Computed values

Q: What does SevenNet-0 (machine-learned potential) give for a neutral O monovacancy (site 3 of 6) in zirconium hafnium oxide (Zr3HfO8) (space group Amm2) (24-atom cell, from the pure elements)?
A: The defect formation energy is 6.10 eV.

Task: estimate the rev-vdW-DF2 result for a neutral O interstitial in tetragonal BiOBr (space group P4/nmm) (24-atom cell, from the pure elements).
Answer: defect formation energy 0.58 eV

Task: estimate the SevenNet-l3i5 (machine-learned potential) result for a neutral Ga-on-P antisite (site 3 of 3) in Ga2NP (space group P3m1) (36-atom cell, from the pure elements).
Answer: defect formation energy 1.60 eV

Q: What does DFT (PBEsol) give for a neutral O monovacancy (next to 1 Ge and 2 Si) in GeSiO4 (space group Cmmm) (under -1.5% of biaxial strain in the (001) plane ({001} on the underlying tetragonal axes), 24-atom cell, from the pure elements)?
A: The defect formation energy is 4.69 eV.